First-principles data

[r²SCAN+D3(BJ)] LaHCl2 in R3m, sheet, 2 layers: valence band maximum below the vacuum level = 7.91 eV
[GAM] UNI, neutral I vacancy in a sheet, 24-atom cell: electronic DOS in a window of about ±0.4 eV centered on the Fermi energy = 1.432 states/eV per atom, spin polarization near the Fermi level = 99.98 %, net magnetic moment of the simulation cell (spin only) = 17 μ_B, largest local magnetic moment (spin contribution) = 2.171 μ_B
[SevenNet-l3i5 (machine-learned potential)] B2 ScZn in Pm-3m, (110) surface, 7.0 Å film: surface energy per unit area = 0.89 J m-2
[r²SCAN+D3(BJ)] PtPdSe4 in C2/m, sheet, 2 layers: electron work function = 5.13 eV
[r²SCAN+D3(BJ)] dibismuth tetroxide (001) in C2/c, 6.6 Å thick: surface energy per unit area = 1.14 J m-2
[r²SCAN+SOC] ordered PdGa₀.₂₅Al₀.₇₅ in R3, neutral Pd-on-Ga antisite defect (PdGa), relative to the pure elements, supercell of 32 atoms (remark: doubtful: it includes the strain energy of another functional's geometry): defect formation energy = 1.27 eV
[DFT-PBEsol] Sr₂NiH₅ (100) in I4mm, 10.3 Å thick: theoretical energy gap = 0.00 eV
[DFT-HSE06] PdZn₅ (101̄0) in P6̄2m, 12.2 Å thick: electronic DOS in a window of about ±0.2 eV centered on the Fermi energy = 0.182 states/eV per atom
[DFT-r2SCAN] Pb₃SnS₂Se₂ in Cmmm: lattice parameter along the a axis = 8.543 Å, lattice constant b = 12.10 Å, lattice constant c = 4.270 Å
[BEEF-vdW] YRh₂Zn₄ in P4₂/mnm: electronic DOS in a window of about ±0.4 eV centered on the Fermi energy = 0.439 states/eV per atom
[DFT-r2SCAN] La₃Y₃ScSe₈ in R3̄m: lattice parameter along the a axis = 8.244 Å, lattice constant c = 20.75 Å
[PET-MAD-S 1.6 (machine-learned potential)] La2Pd3AgP4 in P-4m2: G_Hill = 31.20 GPa, modulus of elasticity (Hill average) = 85.30 GPa, C11 = 155.0 GPa, C12 = 84.38 GPa, C13 = 84.11 GPa, C33 = 146.5 GPa
[DFT-HSE06] Rb₂CaSn₂Se₄ (100) in C2/m, 7.7 Å thick: surface energy per unit area = 0.13 J m-2
[HSE06+D3] HfSeH₂ in R3̄m, two-dimensional structure, layer count 3: cleavage energy = 0.31 J m-2
[PET-OMat-S (machine-learned potential)] ZnSn4 in Ccce: formation energy = 0.06 eV per atom
[r²SCAN+rVV10] Zr2Ni2GeSb in I-42d: electronic DOS in a window of about ±0.4 eV centered on the Fermi energy = 0.380 states/eV per atom
[PBEsol+SOC] UAgCu₄ in F4̄3m, Zr incorporated on the U sublattice (ZrU), on 1 of 4 sublattice sites (remark: not the ground state): electronic DOS in a window of about ±0.4 eV centered on the Fermi energy = 0.951 states/eV per atom, net magnetic moment of the simulation cell (spin only) = 3.208 μ_B, largest local magnetic moment (spin contribution) = 1.148 μ_B, largest magnitude of the atomic orbital moment μL = 2.383 μ_B
[DFT-PBEsol] MoSi2-type Ti₂Pd in I4/mmm: electronic DOS in a window of about ±0.4 eV centered on the Fermi energy = 0.759 states/eV per atom
[r²SCAN+rVV10] Co₂Fe in I4/mcm: net spin moment = 2.05 μB per atom
[DFT-r2SCAN] SnTe₃ (100) in P4/nmm, 8.8 Å thick: electron work function = 4.54 eV
[DFT-PBEsol] ordered In₀.₈Ga₀.₂P₀.₈As₀.₂ (100) in I4̄m2, 8.2 Å thick: electron affinity χ = 4.01 eV
[DFT-PBEsol] Ni₃In in P6₃/mmc, Ca incorporated on the In sublattice (CaIn), on 1 of 6 sublattice sites: ΔE_sub = 1.04 eV
[DFT-HSE06] SrIn₂Bi (100) in Pmmn, 7.3 Å thick (remark: doubtful: it includes the strain energy of another functional's geometry): surface energy per unit area = 0.34 J m-2
[DFT-HSE06] β-molybdenum diboride, Ru incorporated on the Mo sublattice (RuMo), on 1 of 8 sublattice sites: electronic DOS in a window of about ±0.4 eV centered on the Fermi energy = 0.218 states/eV per atom